DFT (PBEsol) predicts that MnMoP2 (P6_3/mmc, #194) has an elastic stiffness coefficient c13 of 154.7 GPa, an elastic stiffness coefficient c33 of 391.3 GPa, an elastic stiffness coefficient c44 of 198.1 GPa, a largest on-site spin moment of 1.500 μB, a Poisson's ratio (Hill) of 0.236 and a longitudinal sound speed in the polycrystalline material of 7.510 km/s.
DFT (PBEsol) predicts that Lu2Sc4Zn5Si (C2/m, #12) has an atomic volume of 18 Å3/atom.
DFT-LDA gives a Sb substitutional on Pt in CsHPtF6 (C2, #5) (1 in 4) a total spin moment per cell of 1 μB and a largest on-site spin moment of 0.304 μB.
MS1 gives an Al substitutional on Mg (14-fold site) in BaMg6Sn2 (P4/mmm, #123) (1 in 24) (remark: doubtful: it includes the strain energy of another functional's geometry) a substitution energy E_sub of 0.2 eV.
hybrid DFT (HSE06) gives a neutral Zn antisite on the Pt site (site 3 of 3) in Pt5AuZn2 (Pbam, #55) (32-atom cell, from the pure elements) (remark: doubtful: it includes the strain energy of another functional's geometry) a defect formation enthalpy ΔHf of -0.9 eV.
BEEF-vdW predicts that WVS4 (Pmma, #51) has an atomic volume of 19 Å3/atom.
DFT (PBEsol) gives Ru4AlGe5 (Amm2, #38) a total magnetic moment per atom of 0.1 Bohr magnetons per atom.
DFT (PBEsol) gives the ilmenite-type zinc metagermanate(10-11) surface (16.5 Å film) a VBM depth below vacuum of 7.1 eV.